First-principles data

When the complex formed by vanadium replacing silicon and fluorine replacing carbon in 4H-SiC (P63mc) (4H polytype, charge 0, spin 1, on the hexagonal site of Si and the quasi-cubic site of C, about Cs symmetry) is calculated with DD-PBE0 on HSE06 geometries, the integrated spin density summed over all C sites is -0.01 electrons, the integrated spin density summed over all F sites is 0.05 electrons, the integrated spin density summed over all Si sites is 0.14 electrons and the integrated spin density summed over all V sites is 1.82 electrons.